{"compound": "Ru72Si18O10 (amorphous)", "system": "rapidly cooled from the liquid state", "method": "r2SCAN on PBEsol geometries", "remark": "its elements have begun to separate, so it may depend on the cell's size; a learned potential made the glass", "N(EF) [states/(eV atom)]": 0.76}